Computed values

## orthorhombic Ca-Ni-Sn compound Ca2NiSn2 [Pmmn]
DFT-r2SCAN results
remark: metallic, and in good metals electrons carry most of the heat
bulk/shear modulus ratio: 1.89
compressional wave velocity: 4.35 km/s
v_t: 2.42 km/s
mean sound velocity v_m: 2.70 km/s
T_Debye: 276 K
κ_min: 0.60 W m-1 K-1

## Sc2VAuN [P4/mmm]
DFT-r2SCAN results
Sc 3d partial density of states at the Fermi level per eV per Sc atom: 0.54
V 3d partial density of states at the Fermi level per eV per V atom: 0.70
Au 5d partial density of states at the Fermi level per eV per Au atom: 0.077
N 2p partial density of states at the Fermi level per eV per N atom: 0.039